Calculations on orthorhombic lanthanum gallium nitride La₄GaN₂ (No. 63) with r²SCAN yield a ΔE_hull of 85 meV per atom, an E_coh per atom of 5.05 eV/atom, a N(EF) of 0.63 per eV per atom and a Sommerfeld constant without mass enhancement of 10.36 mJ/(mol K²).

With r2SCAN+U with HSE06's shift, we obtain for amorphous Al₀.₆₆Hf₀.₂₅La₀.₀₉Ox (remark: a learned potential made the glass) a calculated Tauc gap energy ET of 5.860 eV and an optical constant n at 633 nm of 1.831.

With r²SCAN, we obtain for the 197Au Mössbauer parameters of monoclinic La-Au-Zn compound La₂Au₂Zn₃ (No. 12) an Au Mössbauer ΔEQ of -1.87 mm/s, a gold electric field gradient (Vzz) of -16.3 ×10²¹ V/m² and a gold electric field gradient (EFG) asymmetry parameter of 0.72.

Calculations on rhombohedral potassium iron fluoride K₆FeF₁₂ (No. 148) with r2SCAN+U yield a spin splitting between the valence band edges of 0.84 eV and a fully spin-polarised energy range at the bottom of the conduction band of 3.43 eV.

Calculations on monoclinic Cs-Bi compound Cs₃Bi₂ (No. 15) with r2SCAN+rVV10 yield a hydrostatic bulk modulus of 12.3 GPa.

Calculations on orthorhombic sodium thallium gadolinium oxide Na₂TlGdO₄ (No. 69) with r2SCAN + spin-orbit coupling yield a MAE density of 0.15 MJ/m³ and an E_MCA of 0.10 meV per magnetic atom.

With r2SCAN+rVV10, we obtain for NiIr3Sb12 (R-3) an abs(CQ) for Ir of 73.6 MHz and a maximum iridium nuclear quadrupole resonance (NQR) frequency of 36.9 MHz.

With r²SCAN, we obtain for orthorhombic Ag-Au-Al compound AgAuAl (No. 63) a gold electric field gradient (Vzz) of 6.93 ×10²¹ V/m², a gold electric field gradient (EFG) asymmetry parameter of 0.62, an abs(CQ) for Au of 91.6 MHz and a maximum gold nuclear quadrupole resonance (NQR) frequency of 48.6 MHz.

With HSE06 + spin-orbit coupling, we obtain for holes in hexagonal GeSb4Te7 (P-3m1) a highest power factor normalised by the relaxation time at room temperature of 16 ×10¹⁰ W/(m K² s), a highest power factor normalised by the relaxation time at 600 K of 30 ×10¹⁰ W/(m K² s) and a highest power factor normalised by the relaxation time at 900 K of 40 ×10¹⁰ W/(m K² s).

With r²SCAN, we obtain for ScMgPt4Ga2 (P4/mmm) a platinum electric field gradient (Vzz) of -14.0 ×10²¹ V/m² and a platinum electric field gradient (EFG) asymmetry parameter of 0.33.

Calculations on MnCo4 (I4/m) with r2SCAN + spin-orbit coupling yield a local orbital moment on Mn for spin quantisation along the c axis of 0.016 μB and an orbital moment of Mn for a-axis magnetisation of 0.018 μB.

With r²SCAN, we obtain for the 193Ir Mössbauer parameters of orthorhombic Ti-Fe-Ir compound Ti₆Fe₅Ir (No. 65) an Ir Mössbauer ΔEQ of 0.26 mm/s, an iridium electric field gradient (Vzz) of 1.55 ×10²¹ V/m² and an iridium electric field gradient (EFG) asymmetry parameter of 0.80.

With r2SCAN + spin-orbit coupling, we obtain for negative charge carriers (e⁻) in rhombohedral BaZr₄(PO₄)₆ (No. 148) (remark: The electrons are so heavy that they may hop rather than move in bands, which the calculation assumes) a highest power factor normalised by the relaxation time at 600 K of 4.2 ×10¹⁰ W/(m K² s) and a highest power factor normalised by the relaxation time at 900 K of 4.4 ×10¹⁰ W/(m K² s).

Calculations on Vac(Nd)⁰ in monoclinic RbNdP₄O₁₂ (No. 15) (Nd-rich) with r²SCAN (remark: ends as Rb on Nd's site, 4.7 Å from a vacancy of Rb) yield a defect formation enthalpy ΔHf of 17.75 eV.

With HSE, we obtain for Ce2SnAt2 (R-3m) a calculated VBM–CBM gap of 0.50 eV.

With B3LYP, we obtain for BiMnO3 (C2/c) a formation energy from the elements of -1.57 eV/atom.

With r²SCAN, we obtain for the 193Ir Mössbauer parameters of orthorhombic Ca-Ir-Al compound CaIrAl₂ (No. 62) an Ir Mössbauer ΔEQ of 2.66 mm/s, an iridium electric field gradient (Vzz) of 16.7 ×10²¹ V/m² and an iridium electric field gradient (EFG) asymmetry parameter of 0.42.

Calculations on tetragonal ordered K₀.₅Li₀.₅FeP (No. 99) with r2SCAN + spin-orbit coupling yield a MAE density of 0.091 MJ/m³ and an E_MCA of 0.032 meV per magnetic atom.

Calculations on tetragonal La-Hf-Ta-Ir compound LaHfTaIr₂ (No. 119) with r²SCAN yield an abs(CQ) for Hf of 2269 MHz and a maximum hafnium nuclear quadrupole resonance (NQR) frequency of 486 MHz.

With HSE, we obtain for the Ca(La)–N(O) complex in rhombohedral LaAlO₃ (No. 167) (remark: Ca_La–N_O(+6) may not be converged; Ca_La–N_O(+5) may not be converged) a (5+/6+) defect level above the top of the valence band of 0.04 eV and a (5+/6+) defect level below the bottom of the conduction band of 5.42 eV.

Calculations on orthorhombic ordered Mg₀.₅Hg₀.₅S (No. 33) with r²SCAN yield a mercury electric field gradient (Vzz) of 1.03 ×10²¹ V/m² and a mercury electric field gradient (EFG) asymmetry parameter of 0.93.

With r2SCAN+rVV10 with HSE06 band edges, we obtain for SrS(100) [Fm3̄m] grown on PdSe₂(001) [Pbca] a conduction band offset Ec(SrS) − Ec(PdSe₂) of 2.52 eV.

Calculations on the 197Au Mössbauer spectrum of PdAuGe2 (P-3m1) with r²SCAN yield an Au Mössbauer ΔEQ of -1.57 mm/s, a gold electric field gradient (Vzz) of -14.8 ×10²¹ V/m² and a gold electric field gradient (EFG) asymmetry parameter of 0.00.

Calculations on monoclinic ordered CuI₀.₅Cl₁.₅ (No. 6) with r2SCAN+rVV10 shifted to the HSE06 gap yield a real refractive index (589 nm) of 3.62.